At the HSE06 on r2SCAN geometries level, an In atom (bonded to 5 O; 3.82 Å from the defect) at interstitial H (charge -1; as H on metal; nearest metals Zn at 1.6 Å, Zn at 1.8 Å, In at 2.7 Å, In at 2.7 Å and Zn at 3.2 Å) in amorphous InGaZnO4 (a-InGaZnO4) (remark: such values missed their lab check, which had only other elements; a learned potential made the glass; usually not the lowest form at this charge; includes a lasting rearrangement of the glass) shows a ¹¹⁵In NMR quadrupolar coupling parameter C_Q of 270 MHz.